Computed values

## VFe3Co2 (C2/m)
r2SCAN results
states at the Fermi level per eV per atom of its element (V 3d): 1.15
states at the Fermi level per eV per atom of its element (Fe 3d): 0.34
states at the Fermi level per eV per atom of its element (Co 3d): 0.41